First-principles data

According to DFT (r2SCAN), Ba3 In2 Si3 (Cmcm) has an interband ε2 (0.5 eV) of 17, an interband ε2 (0.75 eV) of 12, an interband ε2 (1 eV) of 14, an interband ε2 (1.25 eV) of 14, an interband ε2 (1.5 eV) of 14 and an interband ε2 (2 eV) of 20.
At the DFT (r2SCAN) level, Ca2MgZn (P4/mmm) shows an interband ε2 (3 eV) of 5.1 and an interband ε2 (5 eV) of 2.0.
At the DFT (r2SCAN) level, Cu1 Pd6 Zn1 (P4/mmm) shows an interband ε2 (3 eV) of 8.5 and an interband ε2 (5 eV) of 6.5.
At the DFT (r2SCAN) level, Ho1 Ni10 Si2 (P4/nmm) shows an interband ε2 (0.5 eV) of 91, an interband ε2 (0.75 eV) of 66, an interband ε2 (1 eV) of 46, an interband ε2 (1.25 eV) of 35, an interband ε2 (1.5 eV) of 29 and an interband ε2 (2 eV) of 23.
According to DFT (r2SCAN), B2 Ru5 Ta2 W1 (P4/mbm) has an interband ε2 (3 eV) of 33 and an interband ε2 (5 eV) of 15.
According to DFT (r2SCAN), BaMg2PtZn (I4mm) has an interband ε2 (0.5 eV) of 103, an interband ε2 (0.75 eV) of 72, an interband ε2 (1 eV) of 38, an interband ε2 (1.25 eV) of 23, an interband ε2 (1.5 eV) of 19 and an interband ε2 (2 eV) of 9.8.
At the DFT (r2SCAN) level, Cu5 Rh1 Y6 (Cmmm) shows an interband ε2 (0.5 eV) of 73, an interband ε2 (0.75 eV) of 34, an interband ε2 (1 eV) of 22, an interband ε2 (1.25 eV) of 14, an interband ε2 (1.5 eV) of 9.9 and an interband ε2 (2 eV) of 6.7.
According to DFT (r2SCAN), Pd9InGa2 (P4/mmm) has an interband ε2 (0.5 eV) of 41, an interband ε2 (0.75 eV) of 27, an interband ε2 (1 eV) of 24, an interband ε2 (1.25 eV) of 25, an interband ε2 (1.5 eV) of 27 and an interband ε2 (2 eV) of 34.
At the DFT (r2SCAN) level, SrRu2C2 (Fddd) shows an interband ε2 (0.5 eV) of 25, an interband ε2 (0.75 eV) of 25, an interband ε2 (1 eV) of 13, an interband ε2 (1.25 eV) of 17, an interband ε2 (1.5 eV) of 15 and an interband ε2 (2 eV) of 19.
At the DFT (r2SCAN) level, Ag3 La2 Mg1 Sn4 (P-4m2) shows an interband ε2 (0.5 eV) of 32, an interband ε2 (0.75 eV) of 21, an interband ε2 (1 eV) of 22, an interband ε2 (1.25 eV) of 24, an interband ε2 (1.5 eV) of 26 and an interband ε2 (2 eV) of 20.
According to DFT (r2SCAN), Ag1 Ca2 Cu3 Ga4 (P-4m2) has an interband ε2 (3 eV) of 3.7 and an interband ε2 (5 eV) of 5.5.
At the DFT (r2SCAN) level, Ba1 Sn2 (I41/amd) shows an interband ε2 (0.5 eV) of 28, an interband ε2 (0.75 eV) of 36, an interband ε2 (1 eV) of 37, an interband ε2 (1.25 eV) of 24, an interband ε2 (1.5 eV) of 14 and an interband ε2 (2 eV) of 8.5.